Calculated properties

Pt3Cd7 [I4/mmm]
functional: DFT (r2SCAN)
bulk modulus B: 88 GPa

SrEr2Te4 [R-3m]
functional: r2SCAN+rVV10
remark: 4f moments left out
net spin moment: 0.00 Bohr magnetons per atom

CuMg8Mn7O24 [P-1]
functional: r2SCAN+U
remark: the magnetic order is undecided
net spin moment: 0.50 Bohr magnetons per atom

Ga5IrSi3O15 [P21/m]
functional: HSEsol
ΔE_f: -2.22 eV/atom

BiAs3O9 [Cc]
functional: derived from HSE06, and from the study of self-trapping (r2SCAN, with the carrier's self-interaction removed), with any spin-orbit correction
computed E_g (incl. any SOC shift) − STH level depth: 2.87 eV

Y8Th4Co5Al [Immm], (010) surface
functional: DFT (r2SCAN)
remark: on (010), C next to Y, H to Co and Y
r2SCAN E_act for surface dissociation of CH4 (gas-phase initial state): 0.71 eV
r2SCAN activation energy for dissociation of adsorbed CH4: 0.85 eV
r2SCAN TS energy for CH4 dissociation relative to the gas-phase molecule and clean surface: 0.71 eV
r2SCAN dissociative adsorption energy of CH4 (adjacent fragments): -0.69 eV

RbReO4 (rubidium perrhenate) [Pbcn], (010) slab
functional: r2SCAN+rVV10
surface energy γ: 0.19 J m-2

NbSe2 (niobium diselenide) [P-62c]
functional: r2SCAN+rVV10
ΔE_f: -0.99 eV/atom

InO(OH) (indium oxyhydroxide) [Pmn21], (010) slab
functional: r2SCAN+rVV10
remark: about 1.2 eV more on a face of like energy
depth of the valence band maximum below the vacuum level in semilocal DFT: 5.58 eV
electron affinity (semilocal DFT): 2.90 eV

LaV3O9 [C2221]
functional: DFT (r2SCAN)
computed bandgap energy: 2.97 eV

LiSr2CuAs2 [Pmmn], (011) surface
functional: r2SCAN+rVV10
surface energy γ: 0.89 J m-2

ordered Mg0.2Zn0.8Te [I-4]
functional: r2SCAN+rVV10
ΔE_f: -0.62 eV/atom

NaBiO3 (sodium bismuthate) [P-1]
functional: r2SCAN+rVV10
density ρ: 6.44 g cm⁻³
formation energy with respect to competing phases: 28 meV/atom
E_coh: 3.74 eV/atom
experiment: NaBiO3 (R-3): density = 6.5 g/cm³ (given as relative density)

CaMg5MnO8 [Immm], ion: Cu, by: interstitial, directions: 1
functional: HSE06 (on a learned potential's structures, which DFT didn't relax again where its forces were small, with any size correction from that potential's own relaxations, and in HSE06's lattice)
remark: here with no correction for the supercell's size
HSE06-calculated migration energy E_m of Cu_i along the easiest route: 5.77 eV

Zr3PS4 [R-3m]
functional: DFT (r2SCAN)
ΔE_f: -1.72 eV/atom

Li2BeO2 [I-42d], neutral oxygen vacancy defect (Vac_O), oxygen-rich environment
functional: DFT (r2SCAN)
ΔE_f: 7.48 eV